LAK on r2SCAN geometries run on a-InGaZnO (In:Ga:Zn = 2:3:1), In atom (bonded to 7 O; to 6 O without the defect; 4.00 Å from the defect) at interstitial H (charge -1; as H on metal; nearest metals Ga at 1.9 Å, In at 1.9 Å, Ga at 3.0 Å, Ga at 3.2 Å and Ga at 3.3 Å) (remark: such values missed their lab check, which had only other elements; a learned potential made the glass; usually not the lowest form at this charge) finished: ¹¹⁵In NMR quadrupolar coupling parameter C_Q = -146 MHz